Calculations on ZrTiSiGe (Pmmm) with WC yield a density of states within about 0.2 eV of the Fermi level of 0.545 states/eV per atom and a mean Fermi velocity of 3.618 10⁵ m/s.

With r2SCAN meta-GGA, we obtain for Y2Mo2C3 (C2/m) a density of states within about 0.2 eV of the Fermi level of 0.276 states/eV per atom.

Calculations on Sr2TiPtO6 (Fm-3m) with GGA-PBEsol (remark: doubtful: two programs disagree under PBEsol) yield a reflectance at 589 nm of 23.21 %.

With HSE06 hybrid DFT, we obtain for Au7Al (I4/mmm) a density of states within about 0.2 eV of the Fermi level of 0.211 states/eV per atom.

Calculations on BaSnO3 (P2_1/m) with GGA-PBEsol (remark: doubtful) yield a hole mass (harmonic mean over directions) of 3.802 m_e.

Calculations on In6N4PAs (P3m1) with optB88-vdW yield a formation energy of 0.0 eV/atom.

Calculations on Y2Fe2O5 (P42/m) with r2SCAN meta-GGA yield a magnetic moment of 0.9 μB/atom.

With r2SCAN+D3(BJ), we obtain for InSbSe2Te (P3m1) a lattice constant a of 4.066 Å, a lattice constant c of 9.812 Å, a density of 6.173 g/cm³ and a mean distance to the nearest neighbour of 2.836 Å.

With MACE-MPA-0 (machine-learned potential), we obtain for Zr2Rh2GaAl (P-6m2) a bulk modulus of 143 GPa.

Calculations on Pb2Sn2MgSe5 (R3m) with PET-OMat-S (machine-learned potential) yield a bulk modulus of 47 GPa.

With HSE06 hybrid DFT, we obtain for Au8In2SnPbSb4 (Cmmm) (shear strain of +4.5% between the [100] and [010] directions) a density of states within about 0.4 eV of the Fermi level of 0.376 states/eV per atom, an energy relative to the unstrained cell of -0.429 meV/atom and a shear stress of -0.101 GPa.

Calculations on Ru2IrO6 (P-3m1) (biaxially strained by +0.8% in the (0001) plane) with r2SCAN meta-GGA yield a strain normal to the (0001) plane of -0.723 %.

Calculations on ordered InP0.2Sb0.8 (Cmmm) with GGA-PBEsol yield a volume of 26 Å³/atom.

With MACE-MPA-0 (machine-learned potential), we obtain for LaAlOSe2 (P4/nmm) a formation energy of -2.0 eV/atom.

Calculations on CdClI (Cm) (ordered Cm structure with 50% unlike-atom pairs) with MACE-MPA-0+D3(BJ) (machine-learned potential) yield a volume of 30 Å³/atom.

With PBEsol+SOC, we obtain for Pt3Ni (P4/mmm) a density of states within about 0.2 eV of the Fermi level of 1.545 states/eV per atom, a largest spin moment on one atom of 0.587 μB and a largest orbital moment on one atom, in size of 0.043 μB.